## ScNbC2 (R-3m, #166), -0.5% biaxial strain in the (0001) plane
MACE-MPA-0 (machine-learned potential) results
energy relative to the unstrained cell: 0.783 meV/atom
mean in-plane stress, positive in tension: -2.110 GPa